Calculated properties

Within r2SCAN ΔSCF on r2SCAN+rVV10 geometries, a Sb atom (in C4H12N2Sb; bonded to 2 N, and to N of the surface) of the adsorbed product of the step N-H* + Sb(NMe2)3 → N-Sb(NMe2)2* + HNMe2 on β-Si3N4(0001) slab terminated by 6.0 NH2 and 6.0 NH per square nanometer of surface (coverage 0.67 per nm²) (remark: not checked against measurements; the product may have lower forms) is found to have an initial-state part of the Sb 3d5/2 shift (relative to Sb bonded to 3 N in gaseous Sb(NMe2)3) of -0.24 eV.